DFT results

According to ωB97M-V/SMD//B3LYP-D4, the 2nd TS of Si-N scission in SiCN wet etching (etchant H₃PO₄, water solvent, cluster model Si(NH₂)₃-NHSi(CH₃)₃) (3 further explicit waters, etchant at 1 mol/L, associative path; at this point: 2 H transfers) has a Si-N Wiberg bond order (bond to the leaving group) of 0.69, an intrinsic atomic orbital charge on the central Si of 1.71 e and an intrinsic atomic orbital charge on the leaving N of -1.13 e.
According to ωB97M-V/SMD//B3LYP-D4, the third transition state for Si–N bond cleavage in Si(NH₂)₃-NHBH₂ (SiBN cluster model) by H₃PO₄ in water (3 further explicit waters, etchant at 1 mol/L, associative path; at this point: Si-N breaks) has a Si-N Wiberg bond order (bond to the leaving group) of 0.18, an intrinsic atomic orbital charge on the central Si of 1.81 e and an intrinsic atomic orbital charge on the leaving N of -0.80 e.
At the ωB97M-V/SMD//B3LYP-D4 level, the third transition state in the aqueous cleavage of the Si-N bond of Si(NH2)3-NHSi(NH2)3 (a cluster model of silicon nitride) by water (3 further explicit waters, in pure water, associative path; at this point: Si-N breaks) shows a Si-N Wiberg bond order (bond to the leaving group) of 0.19, an intrinsic atomic orbital charge on the central Si of 1.73 e and an intrinsic atomic orbital charge on the leaving N of -0.98 e.
At the ωB97M-V/SMD//B3LYP-D4 level, the second intermediate in the aqueous cleavage of the Si-N bond of Si(NHSiH3)(NH2)2-NH2 (a cluster model of silicon nitride) by HF with H3O⁺ (3 further explicit waters, etchant at 1 mol/L, its parts already together, associative path; at this point: adduct) shows a Si-N Wiberg bond order (bond to the leaving group) of 0.85, an intrinsic atomic orbital charge on the central Si of 1.74 e, an intrinsic atomic orbital charge on the leaving N of -1.03 e and a Si-O Wiberg bond order (new bond) of 0.71.
At the ωB97M-V/SMD//B3LYP-D4 level, the fourth intermediate in the aqueous cleavage of the Si-N bond of Si(NH2)3-N(SiH3)2 (a cluster model of silicon nitride) by HF with acetic acid (3 further explicit waters, etchant at 1 mol/L, its parts already together, associative path; at this point: adduct) shows a Si-N Wiberg bond order (bond to the leaving group) of 0.59, an intrinsic atomic orbital charge on the central Si of 1.75 e and an intrinsic atomic orbital charge on the leaving N of -1.32 e.
According to ωB97M-V/SMD//B3LYP-D4, aqueous SiF2-NH in the ring SiF2NH(SiH2NH)2 (reactant, before attack at the bond written as a dash) has a Si-N Wiberg bond order (bond to the leaving group) of 0.83, an intrinsic atomic orbital charge on the central Si of 1.97 e, an intrinsic atomic orbital charge on the leaving N of -1.22 e, a HOMO energy of -9.753 eV and a LUMO energy (may be a diffuse state) of 0.739 eV.
According to ωB97M-V/SMD//B3LYP-D4, the first intermediate in the aqueous cleavage of the Si-N bond of Si(NH2)2(OH)-NHSiH3 (a cluster model of silicon nitride) by HF with H3O⁺ (3 further explicit waters, etchant at 1 mol/L, its parts already together, associative path; at this point: adduct) has a Si-N Wiberg bond order (bond to the leaving group) of 0.78, an intrinsic atomic orbital charge on the central Si of 1.80 e, an intrinsic atomic orbital charge on the leaving N of -1.18 e and a Si-F Wiberg bond order (new bond) of 0.44.
According to ωB97M-V/SMD//B3LYP-D4, the second transition state in the aqueous cleavage of the Si-N bond of Si(NHSiH3)3-NH2 (a cluster model of silicon nitride) by H3PO4 (3 further explicit waters, etchant at 1 mol/L, associative path; at this point: H transfer) has a Si-N Wiberg bond order (bond to the leaving group) of 0.41, an intrinsic atomic orbital charge on the central Si of 1.71 e and an intrinsic atomic orbital charge on the leaving N of -0.76 e.
According to ωB97M-V/SMD//B3LYP-D4, the first transition state in the aqueous cleavage of the Si-N bond of Si(NH2)2(OH)-NHSiH3 (a cluster model of silicon nitride) by two HF (3 further explicit waters, etchant at 1 mol/L, its parts already together, associative path; at this point: Si-F forms) has a Si-N Wiberg bond order (bond to the leaving group) of 0.82, an intrinsic atomic orbital charge on the central Si of 1.82 e, an intrinsic atomic orbital charge on the leaving N of -1.18 e and a Si-F Wiberg bond order (forming bond) of 0.14.
At the ωB97M-V/SMD//B3LYP-D4 level, the fourth intermediate in the aqueous cleavage of the Si-N bond of SiF3-NHSiH3 (a cluster model of silicon nitride) by water (helped by ethylenediamine) (3 further explicit waters, etchant at 1 mol/L, associative path; at this point: adduct) shows a Si-N Wiberg bond order (bond to the leaving group) of 0.38, an intrinsic atomic orbital charge on the central Si of 1.95 e, an intrinsic atomic orbital charge on the leaving N of -0.94 e and a Si-O Wiberg bond order (new bond) of 0.91.
According to ωB97M-V/SMD//B3LYP-D4, the fourth intermediate in the aqueous cleavage of the Si-N bond of Si(NH2)F2-N(SiH3)2 (a cluster model of silicon nitride) by OH⁻ (3 further explicit waters, etchant at 1 mol/L, associative path; at this point: adduct) has a Si-N Wiberg bond order (bond to the leaving group) of 0.38, an intrinsic atomic orbital charge on the central Si of 1.86 e and an intrinsic atomic orbital charge on the leaving N of -1.13 e.
According to ωB97M-V/SMD//B3LYP-D4, the fifth transition state in the aqueous cleavage of the Si-N bond of Si(NH2)2F-NHSiH3 (a cluster model of silicon nitride) by H2SO4 (3 further explicit waters, etchant at 1 mol/L, its parts already together, associative path; at this point: H transfer) has a Si-N Wiberg bond order (bond to the leaving group) of 0.68, an intrinsic atomic orbital charge on the central Si of 1.79 e and an intrinsic atomic orbital charge on the leaving N of -1.19 e.
According to ωB97M-V/SMD//B3LYP-D4, the first transition state in the aqueous cleavage of the Si-N bond of Si(NH2)2(OH)-NHSiH3 (a cluster model of silicon nitride) by HF with H3PO4 (3 further explicit waters, etchant at 1 mol/L, its parts already together, associative path; at this point: Si-F forms) (remark: the vibrations don't confirm a saddle) has a Si-N Wiberg bond order (bond to the leaving group) of 0.88, an intrinsic atomic orbital charge on the central Si of 1.88 e and an intrinsic atomic orbital charge on the leaving N of -1.19 e.
At the ωB97M-V/SMD//B3LYP-D4 level, the first transition state for Si-N bond cleavage in the silicon nitride cluster model Si(NHSiH₃)₃-NH₂ by H₂SO₄ in water (3 further explicit waters, etchant at 1 mol/L, its parts already together, associative path; at this point: Si-O forms and H transfer) shows a Si-N Wiberg bond order (bond to the leaving group) of 0.45, an intrinsic atomic orbital charge on the central Si of 1.71 e, an intrinsic atomic orbital charge on the leaving N of -0.76 e and a Si-O Wiberg bond order (forming bond) of 0.31.
According to ωB97M-V/SMD//B3LYP-D4, the fourth transition state in the aqueous cleavage of the Si-N bond of Si(NH2)2(OH)-NHSiH3 (a cluster model of silicon nitride) by water (helped by H3PO4) (3 further explicit waters, etchant at 1 mol/L, associative path; at this point: H transfer) has a Si-N Wiberg bond order (bond to the leaving group) of 0.63, an intrinsic atomic orbital charge on the central Si of 1.75 e and an intrinsic atomic orbital charge on the leaving N of -1.15 e.
At the ωB97M-V/SMD//B3LYP-D4 level, the third intermediate in the aqueous cleavage of the Si-N bond of SiF3-N(SiH3)2 (a cluster model of silicon nitride) by water (helped by NH3) (3 further explicit waters, etchant at 1 mol/L, associative path; at this point: adduct) shows a Si-N Wiberg bond order (bond to the leaving group) of 0.41, an intrinsic atomic orbital charge on the central Si of 1.99 e, an intrinsic atomic orbital charge on the leaving N of -1.11 e and a Si-O Wiberg bond order (new bond) of 0.77.
At the ωB97M-V/SMD//B3LYP-D4 level, the first transition state in the aqueous cleavage of the Si-N bond of Si(NH2)3-NH2 (a cluster model of silicon nitride) by water (helped by NH4⁺) (3 further explicit waters, etchant at 1 mol/L, associative path; at this point: Si-O forms and H transfer) shows a Si-N Wiberg bond order (bond to the leaving group) of 0.51, an intrinsic atomic orbital charge on the central Si of 1.75 e, an intrinsic atomic orbital charge on the leaving N of -0.78 e and a Si-O Wiberg bond order (forming bond) of 0.15.
At the ωB97M-V/SMD//B3LYP-D4 level, the second saddle point on the path by which water, aided by H₂SO₄, cleaves the Si–N bond of the silicon nitride model compound Si(NH₂)₃-NH₂ in aqueous solution (3 further explicit waters, etchant at 1 mol/L, its parts already together, associative path; at this point: H transfer) shows a Si-N Wiberg bond order (bond to the leaving group) of 0.42, an intrinsic atomic orbital charge on the central Si of 1.74 e and an intrinsic atomic orbital charge on the leaving N of -0.77 e.
According to ωB97M-V/SMD//B3LYP-D4, the intermediate (INT) along the aqueous-phase pathway for Si–N bond breaking by the OH⁻ anion in the Si(CH₃)(NH₂)₂-NHSiH₃ cluster model of SiCN (3 further explicit waters, etchant at 1 mol/L, associative path; at this point: adduct) has a Si-N Wiberg bond order (bond to the leaving group) of 0.72, an intrinsic atomic orbital charge on the central Si of 1.64 e, an intrinsic atomic orbital charge on the leaving N of -1.17 e and a Si-O Wiberg bond order (new bond) of 0.47.
According to ωB97M-V/SMD//B3LYP-D4, the first activated complex in the rupture of the Si–N bond of Si(NH₂)(OH)₂–N(SiH₃)₂ (a cluster mimicking silicon nitride) by HF₂⁻ in aqueous medium (3 further explicit waters, etchant at 1 mol/L, associative path; at this point: Si-F forms) has a Si-N Wiberg bond order (bond to the leaving group) of 0.75, an intrinsic atomic orbital charge on the central Si of 1.84 e, an intrinsic atomic orbital charge on the leaving N of -1.33 e and a Si-F Wiberg bond order (forming bond) of 0.16.
At the ωB97M-V/SMD//B3LYP-D4 level, TS3 for Si–N cleavage in Si(NH₂)₃-NHSiH₃ (Si3N4 cluster model) by HF₂⁻ in water (3 further explicit waters, etchant at 1 mol/L, associative path; at this point: H transfer) shows a Si-N Wiberg bond order (bond to the leaving group) of 0.41, an intrinsic atomic orbital charge on the central Si of 1.77 e and an intrinsic atomic orbital charge on the leaving N of -0.97 e.
At the ωB97M-V/SMD//B3LYP-D4 level, the first transition state in the aqueous cleavage of the Si-N bond of Si(OH)3-NHSiH3 (a cluster model of silicon nitride) by HF with H3O⁺ (3 further explicit waters, etchant at 1 mol/L, its parts already together, associative path; at this point: Si-F forms and H transfer) shows a Si-N Wiberg bond order (bond to the leaving group) of 0.52, an intrinsic atomic orbital charge on the central Si of 1.91 e, an intrinsic atomic orbital charge on the leaving N of -0.95 e and a Si-F Wiberg bond order (forming bond) of 0.13.
At the ωB97M-V/SMD//B3LYP-D4 level, the third intermediate in the aqueous cleavage of the Si-N bond of Si(NH2)(OH)2-N(SiH3)2 (a cluster model of silicon nitride) by HF (3 further explicit waters, etchant at 1 mol/L, associative path; at this point: adduct) shows a Si-N Wiberg bond order (bond to the leaving group) of 0.32, an intrinsic atomic orbital charge on the central Si of 1.84 e, an intrinsic atomic orbital charge on the leaving N of -1.11 e and a Si-F Wiberg bond order (new bond) of 0.55.
At the ωB97M-V/SMD//B3LYP-D4 level, the transition state of the second step of aqueous silicon–nitrogen bond cleavage by OH⁻ in the silicon nitride model compound Si(OH)₃–NH₂ (1 further explicit water, etchant at 1 mol/L, associative path; at this point: H transfer) shows a Si-N Wiberg bond order (bond to the leaving group) of 0.53, an intrinsic atomic orbital charge on the central Si of 1.83 e and an intrinsic atomic orbital charge on the leaving N of -0.91 e.
At the ωB97M-V/SMD//B3LYP-D4 level, the fourth transition state in the aqueous cleavage of the Si-N bond of Si(NH2)3-NHSi(NH2)3 (a cluster model of silicon nitride) by HF with H3O⁺ (3 further explicit waters, etchant at 1 mol/L, its parts already together, associative path; at this point: H transfer) shows a Si-N Wiberg bond order (bond to the leaving group) of 0.64, an intrinsic atomic orbital charge on the central Si of 1.76 e and an intrinsic atomic orbital charge on the leaving N of -1.20 e.
At the ωB97M-V/SMD//B3LYP-D4 level, the fourth transition state in the aqueous cleavage of the Si-N bond of Si(NH2)3-NHSi(OH)3 (a cluster model of silicon nitride) by OH⁻ (3 further explicit waters, etchant at 1 mol/L, associative path; at this point: H transfer) shows a Si-N Wiberg bond order (bond to the leaving group) of 0.44, an intrinsic atomic orbital charge on the central Si of 1.72 e and an intrinsic atomic orbital charge on the leaving N of -0.95 e.
According to ωB97M-V/SMD//B3LYP-D4, the third transition state in the aqueous cleavage of the Si-N bond of Si(NH2)3-N(CH3)SiH3 (a cluster model of SiCN) by acid hydrolysis with H3O⁺ (3 further explicit waters, etchant at 1 mol/L, associative path; at this point: 2 H transfers) has a Si-N Wiberg bond order (bond to the leaving group) of 0.70, an intrinsic atomic orbital charge on the central Si of 1.71 e and an intrinsic atomic orbital charge on the leaving N of -1.02 e.
According to ωB97M-V/SMD//B3LYP-D4, the fourth transition state in the aqueous cleavage of the Si-N bond of SiF3-NHSiH3 (a cluster model of silicon nitride) by acetic acid (3 further explicit waters, etchant at 1 mol/L, associative path; at this point: Si-O forms) has a Si-N Wiberg bond order (bond to the leaving group) of 0.47, an intrinsic atomic orbital charge on the central Si of 1.97 e, an intrinsic atomic orbital charge on the leaving N of -0.94 e and a Si-O Wiberg bond order (forming bond) of 0.14.
At the ωB97M-V/SMD//B3LYP-D4 level, the first transition state in the aqueous cleavage of the Si-N bond of Si(NHSiH3)2(NH2)-NHSiH3 (a cluster model of silicon nitride) by F⁻ (3 further explicit waters, etchant at 1 mol/L, associative path; at this point: Si-F forms) shows a Si-N Wiberg bond order (bond to the leaving group) of 0.76, an intrinsic atomic orbital charge on the central Si of 1.72 e, an intrinsic atomic orbital charge on the leaving N of -1.18 e and a Si-F Wiberg bond order (forming bond) of 0.19.
According to ωB97M-V/SMD//B3LYP-D4, the first activated complex in the rupture of the Si–N bond of Si(NH₂)₃–N(SiH₃)₂ (a cluster mimicking silicon nitride) by H₂PO₄⁻ in aqueous medium (3 further explicit waters, etchant at 1 mol/L, associative path; at this point: Si-O forms) has a Si-N Wiberg bond order (bond to the leaving group) of 0.76, an intrinsic atomic orbital charge on the central Si of 1.71 e, an intrinsic atomic orbital charge on the leaving N of -1.31 e and a Si-O Wiberg bond order (forming bond) of 0.22.
According to ωB97M-V/SMD//B3LYP-D4, aqueous Si(OH)2-NH in the ring Si(OH)2NH(SiH2NH) (reactant, before attack at the bond written as a dash) has a Si-N Wiberg bond order (bond to the leaving group) of 0.76, an intrinsic atomic orbital charge on the central Si of 1.85 e, an intrinsic atomic orbital charge on the leaving N of -1.22 e, a HOMO energy of -9.470 eV and a LUMO energy (may be a diffuse state) of 0.743 eV.
At the ωB97M-V/SMD//B3LYP-D4 level, the first intermediate in the aqueous cleavage of the Si-N bond of Si(NHSiH3)3-NH2 (a cluster model of silicon nitride) by water (helped by H2SO4) (3 further explicit waters, etchant at 1 mol/L, its parts already together, associative path; at this point: adduct) shows a Si-N Wiberg bond order (bond to the leaving group) of 0.43, an intrinsic atomic orbital charge on the central Si of 1.71 e, an intrinsic atomic orbital charge on the leaving N of -0.75 e and a Si-O Wiberg bond order (new bond) of 0.38.